- Au3 Ge1 Sr2 (#166): optB88-vdW volume 23 Å³ per atom
- InTaSe4 (P2/c): r²SCAN volume 25 Å³ per atom
- Y3Ru2Au (P4/mmm): r²SCAN (remark: doubtful) Drude plasma energy (in the basal plane) 3.854 eV, resistivity times mean free path, ρλ (mean over directions) 13.97 10⁻¹⁶ Ω m², resistivity times mean free path, ρλ (in the basal plane) 21.00 10⁻¹⁶ Ω m²
- O4 Sc1 Y1 (#8): GGA-PBEsol transverse speed of sound in a polycrystal 3.928 km/s, elastic Debye temperature 579.1 K
- As1 Ga6 P2 Sb3 (#12): BEEF-vdW calculated band gap 0.0 eV
- ScAgS2 (P3m1): HSE volume 21 Å³ per atom
- ordered Mg0.5Cd0.5SiP2 (#82): r²SCAN calculated band gap 1.7 eV
- B2 C2 La1 (#127): MACE-MPA-0 (machine-learned potential) energy of formation -0.5 eV per atom
- V2RhC (R-3m): LDA volume 11 Å³ per atom
- Al8 Ca3 Y1 (#156): PET-OMat-S (machine-learned potential) volume 21 Å³ per atom
- alpha-quartz GeO2 (#152), +3% biaxial strain parallel to (0001): r²SCAN energy relative to the unstrained cell 5.411 meV/atom, mean in-plane stress, positive in tension 2.035 GPa
- Ni6 P4 Y1 (#187): r²SCAN-L calculated band gap 0.0 eV
- L12 NbRu3, ε = +2% along [001], all other strain components zero: r²SCAN density of states within about 0.2 eV of the Fermi level 1.072 states/eV per atom, mean Fermi velocity 4.964 10⁵ m/s, energy relative to the unstrained cell 6.935 meV/atom, uniaxial stress, positive in tension 7.593 GPa
- F4 Mg1 Rb1 Tl1 (#107): optB88-vdW energy of formation -3.1 eV per atom
- Ga3NAs2 (P3m1), at 3 GPa: r²SCAN calculated band gap 0.0 eV
- Cd1 Mg2 Te6 Zn3 (#156): r²SCAN hole mass (harmonic mean over directions) 0.362 m_e
- Ge1 Li2 Pb1 S4 (#121): PET-OMat-S (machine-learned potential) volume 21 Å³ per atom
- Ir1 Ni1 W2 (#123): revTPSS energy of formation -0.1 eV per atom
- Cd1 Co2 N1 Ni1 (#123): r²SCAN-L net moment 0.6 μB per atom
- cristobalite-type AlPO4 (#82), +0.75% strain applied along the [100] axis: GAM energy relative to the unstrained cell -0.097 meV/atom, uniaxial stress, positive in tension 0.404 GPa
- Ba3P2S8 (R-3m): GGA-PBEsol elastic constant C33 76.74 GPa, elastic constant C44 13.95 GPa, Poisson's ratio (Hill average) 0.295, longitudinal speed of sound in a polycrystal 4.246 km/s, transverse speed of sound in a polycrystal 2.290 km/s, elastic Debye temperature 262.5 K
- Ag2 Ta1 (#63): EAM (force field) lowest optical phonon at the zone centre (negative if imaginary) -27.15 cm⁻¹
- Hf2Zr2C (P4/mmm): r²SCAN density 9.481 g/cm³, mean distance to the nearest neighbour 2.471 Å, lattice constant a 4.534 Å, lattice constant c 4.698 Å, mean distance from the C site to its 6 nearest neighbours 2.294 Å
- Pd7Au (Fm-3m): GGA-PBEsol lowest optical phonon at the zone centre (negative if imaginary) 91.68 cm⁻¹